Calculated properties

Task: estimate the r2SCAN+rVV10 result for Sc4HfSb5 (space group Immm, No. 71).
Answer: occupied Sb 5p band centre relative to E_F -3.00 eV

Q: What does r2SCAN+U give for AgCoScCl6 (space group P-31c, No. 163)?
A: The in-plane electron effective mass m*_ab is 30 m_0.

Q: What does r2SCAN+U+rVV10 give for K2MgMnCl6 (space group R-3m, No. 166)?
A: The electron effective mass m* is 10.00 m_0.

Q: What does r²SCAN give for ScWN3 (space group P21/m, No. 11)?
A: The incompressibility is 101 GPa.